First-principles data

| compound | symmetry | method | computed bandgap [eV] |
|---|---|---|---|
| Cd4 Mg1 Te5 | I-4m2 | G0W0 with spin-orbit coupling | 1.87 |